Calculated properties

orthorhombic CdHg2Te2S (space group Cmc21), zinc at an interstitial site by r²SCAN+rVV10 -> change in the cell's net magnetic moment due to a single zinc interstitial 0.00 μB
hexagonal AlNi6Ta (space group P63/mmc), zinc at an interstitial site by DFT (r2SCAN) -> change in the cell's net magnetic moment due to a single zinc interstitial 0.00 μB
orthorhombic beryllium silicon nitride, zinc at an interstitial site by DFT (r2SCAN) -> change in the cell's net magnetic moment due to a single zinc interstitial 0.00 μB